DFT results

compound & symmetry & system & experiment & theory & remark & result \\
\hline
A-type yttrium oxide & - & (11$\bar{2}$0)-oriented surface, film thickness 9.2 Å & Y2O3 (cubic, Ia-3): mean surface energy = 1.66 J/m² (surface enthalpy) & LDA & doubtful: it includes the strain energy of another functional's geometry & E$_{surf}$ 1.80 J m⁻² \\
B$_{2}$PN & P$\bar{4}$m2 & - & - & LDA & - & Voigt–Reuss–Hill shear modulus 227.0 GPa; Hill-averaged Young's modulus 516.4 GPa \\
ordered W$_{0.5}$Mo$_{0.5}$SSe & Cm & neutral W vacancy ($\mathrm{V_{W}}$), 36 atoms per supercell, pure elements as reference & - & SevenNet-0+D3(BJ) (machine-learned potential) & - & formation energy 3.72 eV \\
AlNaAsI & Fmmm & (110)-oriented surface, film thickness 11.7 Å & - & HSE06@PBE & - & theoretical band gap 1.29 eV \\